ordered Sc0.5In0.5N (space group R-3m, no. 166), Ti replacing In (Ti_In), 14.3% titanium-substituted, +1.6% equibiaxial strain in (0001) ∥ cubic {111}; r2SCAN (remark: doubtful); net spin moment of the cell: 1 μB; largest spin moment on one atom: 0.534 μB
MgCdZnO3 (space group P-3m1, no. 164), Ga replacing Cd (Ga_Cd), 25% Ga doping; PBE (remark: doubtful); net spin moment of the cell: 0.184 μB; largest spin moment on one atom: 0.050 μB
α-Si3N4, neutral vacant N site (Vac_N) (site 4 of 4), 28 atoms per supercell; AM05; net spin moment of the cell: 1 μB; largest spin moment on one atom: 0.053 μB
NaAlI4 (space group Pnma, no. 62), neutral vacant Na site (Vac_Na), 24 atoms per supercell; BLYP+D3(BJ) (remark: doubtful: the moment doesn't fit the electron count, so bands are partly filled on this k-mesh); net spin moment of the cell: 0.743 μB; largest spin moment on one atom: 0.168 μB
Al6PAs3Sb2 (space group P1, no. 1), S replacing As (S_As) (site 3 of 3), 1 in every 6 substituted; LDA (remark: doubtful); net spin moment of the cell: 0.000 μB; largest spin moment on one atom: 0.000 μB
LiRuF6 (space group R-3, no. 148), Ir replacing Ru (Ir_Ru), 1 in every 4 substituted; PBE+U (remark: doubtful); net spin moment of the cell: 7 μB; largest spin moment on one atom: 2.105 μB
Zn3S2Se (space group R3), Ga substituting for Zn (site 2 of 4), 1 in 12; RPBE (remark: doubtful); net spin moment of the cell: 0.333 μB; largest spin moment on one atom: 0.081 μB
ordered Sc0.6In0.4N (space group C2/m, no. 12), Cd replacing In (Cd_In), 12.5% Cd doping; r2SCAN (remark: doubtful); net spin moment of the cell: 0.000 μB; largest spin moment on one atom: 0.000 μB